{"formula": "ordered Si0.5Ge0.5", "sg": "#40", "case": "(010) surface plane, d_slab = 11.1 Å, hydrogen termination", "xc": "DFT (r2SCAN)", "ionization energy [eV]": 4.9}
{"formula": "PbBr2", "sg": "#186", "case": "two-dimensional (2D) nanosheet, 1L nanosheet", "xc": "DFT (PBEsol)", "ionization energy [eV]": 6.8}
{"formula": "PbAs2Se2Te2", "sg": "#166", "case": "two-dimensional (2D) nanosheet, 1L nanosheet", "xc": "DFT (LDA)", "ionization energy [eV]": 5.3}
{"formula": "Sn2Zr2S4Te3Se", "case": "two-dimensional (2D) nanosheet", "xc": "DFT (PBEsol)", "formation energy [eV per atom]": -0.7}
{"formula": "ordered Sn0.1Ge0.7Si0.2", "sg": "#160", "case": "Ga atom occupying a Si lattice site (next to 4 Ge), 25% Ga doping", "xc": "DFT (PBE)", "density of states within about 0.4 eV of the Fermi level [states/eV per atom]": 0.126}
{"formula": "ScGe2SbTe5", "sg": "#156", "case": "neutral Ge monovacancy (site 1 of 2), 36-site supercell, all Δμ = 0 relative to the elemental phases", "xc": "rev-vdW-DF2", "formation energy [eV]": 0.5}
{"formula": "GeSi3C3Sn", "sg": "#156", "case": "Sb atom occupying a Ge lattice site, site fraction 1/4", "xc": "DFT (r2SCAN)", "lattice constant a [Å]": 3.336, "lattice constant c [Å]": 11.72, "mean distance from the doped site to its 4 nearest neighbours [Å]": 2.660, "change in volume per atom [%]": 0.215}
{"formula": "CaF2-type Al2Pt", "xc": "LAK", "density of states within about 0.4 eV of the Fermi level [states/eV per atom]": 0.370}